Calculated properties

We ran rev-vdW-DF2 on the reaction CuCl* → Cu* + Cl* on Al-terminated θ-CuAl2(001) precovered with 6.8 CH3 per nm² (periodic surface cell of 1.46 square nanometres) (remark: the saddle has no imaginary mode on a rigid slab; the surface itself rearranges; the layer rearranges into a higher form than its reference, and a lower one may exist) and found that its r(Cu···Cl) of the scissile bond in the transition structure is 2.67 Å, its net adsorbate charge at the transition state from Bader analysis is -1.17 e and its zero-point energy contribution to the forward activation barrier is -0.01 eV.